monoclinic AsBr2Ca4P in P2/m, neutral interstitial helium atom (He_i), 32-atom cell, from the pure elements by r²SCAN => defect formation energy 0.64 eV
trigonal Ga2InSe2Te in P3m1, neutral gallium-site vacancy (V_Ga) (next to 1 In and 3 Se), 48-atom cell by r²SCAN+D3(BJ) (remark: doubtful) => net μ_spin per cell 0.931 Bohr magnetons
Ca2AlGa3B4O14 in R3 by MACE-MPA-0 (machine-learned potential) => volume 14.0 Å³/atom
As2MnSc6, (10-10) slab, about 12 Å thick (on the ordered crystal's own axes), with La for the outermost Sc by PBEsol => ⟨d_NN⟩ 2.695 angstrom, thickness between the outermost atoms 11.96 angstrom, distance from a substituted site to the nearest host atom in the film 2.901 angstrom
tetragonal GeSc2SiV2 in P4mm, arsenic replacing germanium (As_Ge), 1 in 4 by SevenNet-l3i5 (machine-learned potential) => ΔE_sub -0.71 eV
(100)-oriented tetragonal Ag3GaPd4 surface in I4/mmm, 10.4 Å film by HSE06 => work function φ 4.62 eV
orthorhombic Ag8Ca3Ge6Sc2Sr in Fmm2 by HSE06 (remark: doubtful: it includes the strain energy of another functional's geometry) => formation enthalpy -0.31 eV atom⁻¹
tetragonal Ir5TaW4 in P4/mmm by PBEsol (remark: without LO-TO splitting) => highest phonon wavenumber at q = 0 (without LO–TO splitting) 200 cm-1
(101)-oriented tetragonal Fe8N surface in I4/mmm, 4.1 Å film by HSE06 (remark: doubtful: it includes the strain energy of another functional's geometry) => surface energy γ 2.21 J/m^2
tetragonal Ge2NiYZn in I-4m2 by r²SCAN => lattice parameter a 4.016 angstrom, unit-cell edge length c 10.39 angstrom
(11-20)-oriented rhombohedral cadmium cyanamide surface in R-3m, 8.8 Å film by PBEsol => electron affinity 2.81 eV
orthorhombic Ge2N8SiZr3 in Imm2 by HISS => computed widest DOS gap near the Fermi level E_F 2.740 eV, computed E_LUMO − E_HOMO 2.740 eV
monoclinic Ga6SSeTe4 in Cm by N12 (remark: doubtful: it includes the strain energy of another functional's geometry) => formation enthalpy -0.40 eV atom⁻¹
hexagonal Gd2O2S in P-3m1, (11-20) surface, 3.8 Å film by HSE03 => electron affinity 1.96 eV
MnIr2Ni6 in P-1, (001) surface, 5.4 Å film by r²SCAN+rVV10 (remark: not the ground state) => density of electronic states g(E) within roughly 0.2 eV on either side of the Fermi level 0.821 states/eV per atom, spin polarisation near the Fermi level -28.02 %, maximum atom-resolved spin moment 3.500 Bohr magnetons
tetragonal GeMnSc in I4/mmm by LDA (remark: doubtful: it includes the strain energy of another functional's geometry) => formation enthalpy -0.54 eV atom⁻¹